We ran HSE06 on Hf$_{3}$B$_{2}$ (P4/mbm) (on the lattice of Ta3B2) and found that its density of electronic states g(E) within roughly 0.2 eV on either side of the Fermi level is 0.627 states/eV per atom, its shear modulus (VRH average) is 145.5 GPa, its Hill-averaged Young's modulus is 372.5 GPa, its single-crystal elastic constant C11 is 474.4 GPa, its single-crystal elastic constant C12 is 176.1 GPa and its single-crystal elastic constant C13 is 210.6 GPa.

We ran PET-OMat-S (machine-learned potential) on Hf$_{2}$MnPt$_{9}$ (I4/mmm) (remark: not the ground state) and found that its ΔH$_{f}$ is -0.8 eV per atom.